Computed values

scheelite-type bismuth arsenate, (001) plane strained biaxially by +2% by PET-MAD-S 1.6+D3(BJ) (machine-learned potential) => strain energy per atom 7.765 meV per atom, mean in-plane stress σ∥ (positive = tensile) 4.892 GPa
zinc-blende indium arsenide (space group F-43m), strained +5.4% in shear between [001] and [110] by CHGNet 0.3.0 (machine-learned potential) => strain energy per atom 1.897 meV per atom, shear stress 0.309 GPa
trigonal ordered Sn0.3125Ge0.4375Si0.25 (space group P3m1), strained +4.5% in shear between [1-100] and [11-20] by PET-OMAD-S (machine-learned potential) => strain energy per atom 4.176 meV per atom, shear stress 1.170 GPa
monoclinic Ti3NbO8 (space group P2/m), (010) plane strained biaxially by -1% by GGA-PBEsol => strain energy per atom 2.981 meV per atom, mean in-plane stress σ∥ (positive = tensile) -3.835 GPa
orthorhombic Hg2Cd5SeTe6 (space group Imm2), (001) plane strained biaxially by +1% by Stillinger-Weber (force field) => strain energy per atom 1.233 meV per atom, mean in-plane stress σ∥ (positive = tensile) 0.598 GPa
CoNi2Si6 (space group I4/mmm), +4.5% shear strain between [001] and [100] by PET-OMAD-S (machine-learned potential) => strain energy per atom 6.964 meV per atom, shear stress 3.868 GPa
antifluorite potassium oxide, +0.8% [111] uniaxial strain by LDA => strain energy per atom 0.106 meV per atom, longitudinal stress in uniaxial tension (+) or compression (−) 0.219 GPa
rhombohedral Ge4Si3 (space group R3m), -3.6% equibiaxial strain in (0001), other strain components zero by Tersoff (force field) => strain energy per atom 40.20 meV per atom, mean in-plane stress σ∥ (positive = tensile) -9.016 GPa
γ-CuBr (space group F-43m), +2% biaxial strain in the (111) plane, other dimensions held by PET-MAD-S 1.6 (machine-learned potential) => strain energy per atom 6.525 meV per atom, mean in-plane stress σ∥ (positive = tensile) 2.179 GPa
BiSbS3, nanosheet, in-plane uniaxial ε = -1.5%, ⊥ shortest lattice translation by GGA-PBE => strain energy per atom 1.378 meV per atom, uniaxial stress (tension positive) -1.058 N/m
hexagonal HgS (mercury sulfide) (space group P6_3mc), (0001) plane strained biaxially by +2.25% by PET-MAD-S 1.6 (machine-learned potential) => strain energy per atom 6.849 meV per atom, mean in-plane stress σ∥ (positive = tensile) 1.895 GPa
rhombohedral Li7SbO6 (space group R3), strained +2.4% in shear between [1-100] and [11-20] by PET-OMAD-S+D3(BJ) (machine-learned potential) => strain energy per atom 0.906 meV per atom, shear stress 1.310 GPa
trigonal ordered Mg0.5Zn0.5O (space group P3m1), -0.8% [11-20] uniaxial strain by PET-OMAD-S (machine-learned potential) => strain energy per atom 0.287 meV per atom, longitudinal stress in uniaxial tension (+) or compression (−) -0.956 GPa
tetragonal Ti4CN (space group I-4m2), (001) plane strained biaxially by +1% by PET-MAD-S 1.6 (machine-learned potential) => strain energy per atom 3.188 meV per atom, mean in-plane stress σ∥ (positive = tensile) 3.878 GPa
trigonal ordered Cd0.5Zn0.5O (space group P3m1), (10-10) plane strained biaxially by +1.5% by SevenNet-l3i5 (machine-learned potential) => strain energy per atom 2.868 meV per atom, mean in-plane stress σ∥ (positive = tensile) 2.114 GPa
Ga3ScO6 (space group Cm), -1.2% biaxial strain in the (001) plane by GGA-PBE => strain energy per atom 2.818 meV per atom, mean in-plane stress σ∥ (positive = tensile) -3.359 GPa